Computed values

1. hexagonal WC (space group #187), Sn_i migration: PBEsol on r2SCAN geometries (remark: not checked against measurements) migration energy in the (001) plane 2.65 eV, solution energy at the highest saddle point, relative to bulk Sn 16.33 eV
2. w-AlN, Ag_Al defect, net spin 3 μB at charge +1 and 2 μB at charge 0: r2SCAN meta-GGA (remark: this method missed its lab check) (0/+) donor level above the valence band 0.59 eV, (0/+) donor level below the conduction band 4.31 eV